Task: estimate the r2SCAN+rVV10 result for SnTl2TeS2 (space group No. 63).
Answer: calculated minimum vertical gap between the valence and conduction bands 1.13 eV

Q: What does r²SCAN give for InYLuSbO7 (space group No. 74)?
A: The heat of formation is -2.7 eV/atom.

Task: estimate the optB86b-vdW result for IrBa2Cs (space group No. 63).
Answer: net magnetization 0.0 μ_B/atom

Q: What does r²SCAN give for Hf5N4 (space group No. 87)?
A: The calculated band gap is 0.0 eV.

Task: estimate the Boltzmann equation in PET-OMat, on a structure that the potential relaxed and DFT didn't result for FeAlB2O6 (space group P312) (temperature: 300, grain: 20).
Answer: fractional contribution of the wave-like channel to κph at T = 300 K from the BTE using a machine-learning potential (MLP) 2.18 %, 4ph share of the total scattering rate of heat-carrying phonons at 300 K (phonon BTE with an ML potential) 3.3 %, Λ at κ_cum/κL = 0.5 (MLP-based phonon BTE, 300 K) 29.8 nm, lattice thermal conductivity along the a axis at 300 K from the Boltzmann transport equation with a machine learning interatomic potential 14.23 W/m-K, bb component of the lattice thermal conductivity tensor at 300 K (BTE with MLIP force constants) 14.23 W/m-K and κL along c at 300 K (MLIP-BTE) 14.20 W/m-K

Task: estimate the r²SCAN result for AgNa2PS4 (space group No. 82).
Answer: bulk modulus K 34 GPa

Q: What does r2SCAN's bands fitted to HSE06's (with spin-orbit coupling) give for Cu2S (space group No. 96) (temperature: 600, bands: hse06, carriers: holes, doping: 19)?
A: The bandgap of the input band structure (HSE06 with SOC) is 1.46 eV.

Task: estimate the B3LYP result for Li2ZnAl2C5N10 (space group No. 20).
Answer: heat of formation -0.5 eV/atom